DFT results

Compound & Case & Method & Remark & Result \\
\hline
a regular Ga-O bond near the interface of Al2O3 on GaN(0001) & 0.1 Å into the amorphous Al2O3 from interface 1, the Ga face, (0001), of GaN against Al2O3, total charge 0, reaction: among the atoms of Ga-O + HF, a step that breaks Ga-O, Al-F, O-H and Al-F and forms Ga-F, O-H, O-Al and O-Al & hybrid DFT (HSE06) & one path at one site in one model; a more direct path may be much lower; not checked against measurements & forward reaction barrier 2.02 eV; backward barrier 0.77 eV \\
single interstitial Co atom in a-Ta2O5 & q = +2, mean over supercells & DFT (r2SCAN) & a learned potential made the glass & atoms-in-molecules charge of Co at the migration TS 1.34 e; net spin moment at the transition state of migration 3 μ_B; distance from Co to its nearest atom at the transition state of migration 1.91 Å; network deformation energy of the glass in the activated state of the diffusion hop 2.09 eV \\
baddeleyite (zirconium dioxide) & iron atom occupying a zirconium lattice site, total magnetic moment 5 μB for q = +1 and 4 μB for q = 0 & DD-r2SCAN & the spin is unsure; a lower electronic state was found; from an extrapolated curve; such values missed their lab check & E_rel (q = +1, from the q = 0 geometry) 1.26 eV; mean number of phonons emitted (Huang–Rhys factor) on relaxing in charge state +1 from the charge 0 geometry 33 \\
bare RuAl(110) & surface Al atom (bonded to 6 Ru and 4 Al, and to Mg of the adsorbate; 0.1 Å below the adsorbate-free surface's top heavy atom; one of 2 alike) beside intact adsorbed MgCp2, coverage 1.00 per nm² & RPBE ΔSCF on r2SCAN+rVV10 geometries & its lab check passed, but had no case like this; partly dissociated, with a bond stretched by over 18%; its calibration, in a metal, may not carry over; at best metastable, as a reacted form is lower & Al 2p3/2 binding energy (referenced to the Fermi level, calibrated to one measured line) 71.95 eV \\
alpha-gallium nitride & cadmium-arsenic pair (Cd_Ga–As_N), q = 0, S = 1/2, approximate Cs symmetry & r2SCAN on HSE06 geometries & - & integrated spin density summed over all As sites 0.45 electrons; integrated spin density summed over all Cd sites 0.10 electrons; integrated spin density summed over all Ga sites 0.04 electrons; integrated spin density summed over all N sites 0.41 electrons \\
gold grain-boundary diffusion along the CSL Σ5 (210)[001] symmetric tilt boundary in face-centred cubic rhodium & - & RPBE & the same calculation in r2SCAN missed its lab check & segregation energy from the Rh lattice interior, most stable bulk site as reference (negative = stable segregation) -0.72 eV \\
amorphous Ga-Zn-O with Ga:Zn = 5:1 & Ga atom (neighbours O at 1.85, 1.89, 1.91 and 1.93 Å; nearest metal Ga at 3.05 Å; 3.97 Å from the defect) at an O vacancy (charge +2; the missing O was bonded to 3 Ga; nearest metals Ga at 1.9 Å, Ga at 2.8 Å, Ga at 2.9 Å, Ga at 3.1 Å and Ga at 3.6 Å) & DFT (r2SCAN) & such values missed their lab check; a learned potential made the glass; includes a lasting rearrangement of the glass & ⁷¹Ga quadrupole coupling constant (C_Q) -10.1 MHz; asymmetry parameter η of the electric field gradient tensor 0.78 \\
bare (0001) surface of α-Al2O3 & reaction AlCl3(NMe3)* + 3 H* (on O) → Al vacancy holding 3 H + AlCl3(NMe3)(g) at a top Al atom (originally bonded to 3 O), surface area of 1.37 nm² per cell & HSE06-D3(BJ)//r2SCAN+rVV10 & not checked against measurements; a state may be metastable & energy to desorb the etch product 2.62 eV \\
MoO2Cl2* → MoO2Cl* + Cl* on Mo(321) precovered with 5.4 Si/nm² & in-plane cell area 1.11 nm² & harmonic transition-state theory on rev-vdW-DF2 & this method missed its lab check on clean surfaces' barriers; the barrier may be too high, as the path starts above the reactants' lowest state; may be too fast, as any rise to the separated fragments isn't counted & log10 γ at 300 °C, γ = reaction probability per gas-surface collision 0.0 \\
amorphous In-Ga-O with In:Ga = 1:1 & Ga atom (bonded to 5 O at 1.83 to 2.13 Å), defect-free quenched configuration #6 & r2SCAN with semicore states & such values missed their lab check; a learned potential made the glass & ⁷¹Ga quadrupole coupling constant (C_Q) -14.2 MHz \\
IrCl(CO)3* → Ir(CO)3* + Cl* on Al/Ir-terminated IrAl(110) with 5.9 preadsorbed CH3 per nm² & in-plane cell area 1.02 nm² & harmonic transition-state theory on rev-vdW-DF2 & this method missed its lab check on clean surfaces' barriers; the saddle has no imaginary mode on a rigid slab; may be too fast, as any rise to the separated fragments isn't counted & log10(k_1/s⁻¹), forward step, T = 200 °C 8.9; log10(k_1/s⁻¹), forward step, T = 300 °C 9.6; log10(k_1/s⁻¹), forward step, T = 400 °C 10.0; log₁₀ of the reaction probability per gas-surface collision at 300 °C, without blocking by the layer 0.0 \\
transition state of the gas-phase ligand metathesis of TaF5 with In(CH3)3 yielding Ta(CH3)F4 and In(CH3)2F & singlet PES, step 2/2 & ωB97X-D3(BJ) & - & separation of the indium and fluorine atoms between which the reaction forms a bond 2.15 Å; Mayer bond index of the In-F bond that the reaction creates 0.32 \\
amorphous In-Zn-O with In:Zn = 1:2 & O atom (bonded to 2 In and 2 Zn; 3.09 Å from the defect) at an O vacancy holding one H (charge -1; as H on metal; the missing O was bonded to 2 In and 2 Zn; nearest metals In at 1.9 Å, Zn at 2.1 Å, Zn at 2.1 Å, In at 2.2 Å and Zn at 3.5 Å) & DFT (r2SCAN) & such values missed their lab check; a learned potential made the glass; it may ionize in a larger cell; metals trap two of the electrons, and in HSE06 such forms are almost never as stable as charge +1 & NQCC C_Q for ¹⁷O -3.69 MHz; asymmetry parameter η of the electric field gradient tensor 0.48 \\
the second intermediate in the aqueous cleavage of the Ge-O bond of Ge(OH)3-OH by HF & 3 further explicit waters, etchant at 1 mol/L, associative path; at this point: adduct & ωB97M-V/SMD//B3LYP-D4 & - & Wiberg bond order between the central Ge and the leaving O 0.43; IAO atomic charge on the departing O atom -0.71 e \\
solid C8H20Sb2 (SMILES C[CH2][Sb]([CH2]C)[Sb]([CH2]C)[CH2]C) & molecular solid, space group: P21/c, formula units per primitive cell: 4 & rev-vdW-DF2 & the crystal's bond lengths may be wrong, to judge by measurements; the crystal's structure is less sure, from a coarse mesh & mass per unit volume 2.025 g/cm3; cell edge length parallel to the unique axis 15.921 Å \\
oxygen interstitial close to the amorphous La2O3/amorphous SiO2 interface & 2.7 Å from interface 1 inside amorphous La2O3, coordinated by 2 La + 1 O in the 0 charge state and by 3 La + 1 Si in the -2 state & DFT (r2SCAN) & one site in one model; a metastable level in HSE06; the same calculation in HSE06 missed its lab check & trap energy E_T − E_V for the 0/-1 transition, with respect to the a-La2O3 valence band 1.04 eV \\